DFT results

Task: estimate the rSCAN result for a (11$\bar{2}$0) slab of Mg$_{2}$SrN$_{2}$ (space group P$\bar{3}$m1, #164) (7.3 Å film).
Answer: E$_{vac}$ − E$_{CBM}$ 2.57 eV